{"compound": "TaYBa₂O₆ (100) surface", "space_group": "I4/m, No. 87", "system": "11.8 Å film", "method": "GGA-PBEsol", "surface energy [J/m²]": 1.14}
{"compound": "PdPt₄Fe (110) surface", "space_group": "P4/mmm, No. 123", "system": "7.7 Å film", "method": "r²SCAN", "remark": "doubtful: it includes the strain energy of another functional's geometry", "surface energy [J/m²]": 2.01}
{"compound": "GaAu₃Mg₄ (110) surface", "space_group": "P4/mmm, No. 123", "system": "4.6 Å film", "method": "DFT-LDA", "remark": "doubtful: it includes the strain energy of another functional's geometry", "surface energy [J/m²]": 1.16}
{"compound": "ZnTe", "space_group": "Pmmn", "system": "(100) surface, 8.6 Å film", "method": "MACE-MPA-0+D3(BJ) (machine-learned potential)", "surface energy [J/m²]": 0.37, "observed": "ZnTe (F-43m): surface energy 0.56 J/m² ((110) face, fracture energy, fracture experiments)"}